First-principles data

PBEsol ΔSCF on r2SCAN+rVV10 geometries gives an F atom (bonded to C; one of 3 alike) of intact adsorbed CF3COOH on hydroxylated α-Al2O3 (0001) facet with bridge-bonded OH at a surface concentration of 15.3/nm² (surface concentration Γ = 0.73 nm⁻²) (remark: its lab check passed, but had no case like this; partly dissociated, with a bond stretched by over 18%) a binding energy E_b of the fluorine 1s level with respect to the vacuum level of the surface without adsorbates (calibrated to one measured line) of 692.60 eV. PBEsol ΔSCF on r2SCAN+rVV10 geometries predicts that an F atom (bonded to W, and to Ru of the surface; F-W 2.14 Å, F-surface Ru 2.22 Å) of intact adsorbed WF6 on pristine Ru(0001) (surface concentration Γ = 0.99 nm⁻²) (remark: its lab check passed, but had no case like this) has a F 1s binding energy (referenced to the Fermi level, calibrated to one measured line) of 683.19 eV. RPBE ΔSCF on r2SCAN+rVV10 geometries predicts that an F atom (in F5W; bonded to W, and to Al of the surface; F-W 2.07 Å, F-surface Al 1.87 Å; one of 2 alike) of reacted WF6 (split into F5W (on Al and Ni) and F (on Al)) on bare NiAl(110) (coverage 1.08 per nm²) (remark: its lab check passed, but had no case like this; other products may be lower) has a F 1s binding energy (referenced to the Fermi level, calibrated to one measured line) of 685.25 eV. HSE06 ΔSCF on r2SCAN+rVV10 geometries predicts that an F atom (in F5W; bonded to W; one of 2 alike) of reacted WF6 (split into F5OW (with O from the slab, on Hf) and F (on Hf)) on HfO2(001) (monoclinic, clean surface) (surface concentration Γ = 0.95 nm⁻²) (remark: its lab check passed, but had no case like this; the surface is metastable, as it has a lower form; other products may be lower; less sure, as electrons probably drifted into a level that the hole pulls down) has a binding energy E_b of the fluorine 1s level with respect to the vacuum level of the surface without adsorbates (calibrated to one measured line) of 692.38 eV.